{"compound": "Se-Sb-Ge glass (19 at.% Sb and 12 at.% Ge, balance Se)", "method": "r²SCAN+rVV10", "remark": "a learned potential made the glass", "electronic dielectric constant": 8.44, "static dielectric constant": 16.0}